{"compound": "HfNb3Si2C6", "space_group": "P3m1", "system": "fixed HfTi3Si2C6 cell", "method": "PBEsol", "DOS near EF (about ±0.4 eV) [states/eV per atom]": 0.378}
{"compound": "PtCo2Ni2Si10", "space_group": "R3m", "method": "r2SCAN", "DOS near EF (about ±0.4 eV) [states/eV per atom]": 0.166}
{"compound": "La5Cd2Sn", "space_group": "I4/mcm", "system": "ε_biax = -2.4% in the (001) plane", "method": "mBEEF", "DOS near EF (about ±0.4 eV) [states/eV per atom]": 1.261}
{"compound": "UFeGa5", "space_group": "I4/mmm", "method": "PBEsol", "DOS near EF (about ±0.4 eV) [states/eV per atom]": 0.935, "maximum atom-resolved spin moment [μB]": 1.498}
{"compound": "U2Co3Si", "space_group": "P63/mmc", "method": "OFR2", "DOS near EF (about ±0.4 eV) [states/eV per atom]": 1.488, "near-EF spin polarization [%]": 6.05, "maximum atom-resolved spin moment [μB]": 0.234}
{"compound": "InGaNAs", "space_group": "Pmm2", "method": "PBEsol", "DOS near EF (about ±0.4 eV) [states/eV per atom]": 0.168}
{"compound": "W3Hf2Ta3C8", "space_group": "P2/m", "system": "fixed Cr3Hf2Ta3C8 cell", "method": "vdW-DF2", "DOS near EF (about ±0.4 eV) [states/eV per atom]": 0.289}
{"compound": "Ge3Ga2Te6", "space_group": "R-3m", "method": "rev-vdW-DF2", "DOS near EF (about ±0.4 eV) [states/eV per atom]": 0.415}
{"compound": "CoPd2Sb8", "space_group": "P-1", "method": "HSE06", "DOS near EF (about ±0.4 eV) [states/eV per atom]": 0.330}
{"compound": "LaOsAl4", "space_group": "Pmma", "system": "-1.2% biaxial strain in the (010) plane", "method": "BEEF-vdW", "DOS near EF (about ±0.4 eV) [states/eV per atom]": 0.423, "half-trace of the in-plane stress tensor (compression negative) [GPa]": -2.053}
{"compound": "Pd2CuGe", "space_group": "Pmmn", "method": "LDA", "DOS near EF (about ±0.4 eV) [states/eV per atom]": 0.446}
{"compound": "Mo3VSe3Te5", "space_group": "P3m1", "method": "LDA", "DOS near EF (about ±0.4 eV) [states/eV per atom]": 0.240, "near-EF spin polarization [%]": -11.16, "maximum atom-resolved spin moment [μB]": 0.711}
{"compound": "In2SnGeGa2Se6", "space_group": "Amm2", "system": "ε_biax = +1.5% in the (001) plane", "method": "PBEsol", "DOS near EF (about ±0.4 eV) [states/eV per atom]": 0.398, "E(ε) − E(0) [meV/atom]": 3.357, "half-trace of the in-plane stress tensor (compression negative) [GPa]": 1.412}
{"compound": "Mn5Pt4Au", "space_group": "P4/mmm", "system": "ferromagnetic configuration", "method": "r2SCAN", "DOS near EF (about ±0.4 eV) [states/eV per atom]": 0.298, "near-EF spin polarization [%]": -13.89, "maximum atom-resolved spin moment [μB]": 4.198}
{"compound": "V2Ta4C3N3", "space_group": "P3m1", "method": "r2SCAN", "DOS near EF (about ±0.4 eV) [states/eV per atom]": 0.563, "Voigt–Reuss–Hill shear modulus [GPa]": 181.4, "Hill Young's modulus EH [GPa]": 457.8, "C11 [GPa]": 570.9, "C12 [GPa]": 204.8, "C13 [GPa]": 133.5}
{"compound": "Sc4GeSe3", "space_group": "P2/c", "method": "AM05", "DOS near EF (about ±0.4 eV) [states/eV per atom]": 0.439}
{"compound": "Mn3Co2Pt3Ni4", "space_group": "P2/m", "method": "r2SCAN", "DOS near EF (about ±0.4 eV) [states/eV per atom]": 0.766, "near-EF spin polarization [%]": -43.38, "maximum atom-resolved spin moment [μB]": 3.726}
{"compound": "Sc2Hf5ZrN8", "space_group": "I4/mmm", "system": "-3% biaxial strain in the (110) plane, other dimensions held", "method": "r²SCAN-L", "DOS near EF (about ±0.4 eV) [states/eV per atom]": 0.272}
{"compound": "Mg8Pt4Pd2LiZn", "space_group": "P2/m", "method": "LDA", "DOS near EF (about ±0.4 eV) [states/eV per atom]": 0.323}
{"compound": "TaPtTe5", "space_group": "Cmcm", "system": "ε_biax = +3% in the (010) plane", "method": "LDA", "DOS near EF (about ±0.4 eV) [states/eV per atom]": 0.347}
{"compound": "La2MnPt3As4", "space_group": "P-4m2", "system": "ISPIN = 1", "method": "SCAN+rVV10", "DOS near EF (about ±0.4 eV) [states/eV per atom]": 0.462, "total energy relative to the ferromagnetically initialized calculation [meV per Mn atom]": 1271}
{"compound": "C14 Laves phase TiCr2", "system": "ε_biax = -2% in the (0001) plane", "method": "r2SCAN", "DOS near EF (about ±0.4 eV) [states/eV per atom]": 0.705, "E(ε) − E(0) [meV/atom]": 11.36, "half-trace of the in-plane stress tensor (compression negative) [GPa]": -6.724}
{"compound": "Sn9Si7", "space_group": "P3m1", "system": "+1.5% biaxial strain in the (0001) plane", "method": "PBEsol", "DOS near EF (about ±0.4 eV) [states/eV per atom]": 0.172, "E(ε) − E(0) [meV/atom]": 4.269, "half-trace of the in-plane stress tensor (compression negative) [GPa]": 1.554}
{"compound": "Ti3V3MoCo", "space_group": "Fmm2", "method": "r²SCAN+rVV10", "DOS near EF (about ±0.4 eV) [states/eV per atom]": 1.127, "energy per atom referenced to the R-3 atomic arrangement [meV/atom]": 8.008}